Task: estimate the PET-OMAD-S (machine-learned potential) result for ZnAl2SnN4 (Pm).
Answer: E<sub>form</sub> -0.72 eV/atom

Q: What does r²SCAN give for Mg<sub>2</sub>SnGeO<sub>6</sub> (C2/m, monoclinic)?
A: The E<sub>form</sub> is -2.22 eV/atom.

Q: What does HSE give for CrCo2 (Pnma)?
A: The E<sub>form</sub> is 1.01 eV/atom.

Task: estimate the r²SCAN result for ordered TaMo<sub>0.75</sub>W<sub>0.25</sub> (P4/mmm, tetragonal).
Answer: E<sub>form</sub> -0.17 eV/atom

Task: estimate the revTPSS result for Y<sub>2</sub>TeO<sub>6</sub> (I-42m, tetragonal).
Answer: E<sub>form</sub> -2.34 eV/atom

Task: estimate the vdW-DF-cx result for KNaLiAu3P2 (R3m).
Answer: E<sub>form</sub> -0.36 eV/atom

Task: estimate the rVV10 result for OsS<sub>2</sub>I<sub>12</sub> (C2/m, monoclinic).
Answer: E<sub>form</sub> -0.32 eV/atom

Q: What does PET-OMat-S (machine-learned potential) give for Rh<sub>6</sub>Pt (C2/m, monoclinic)?
A: The E<sub>form</sub> is -0.02 eV/atom.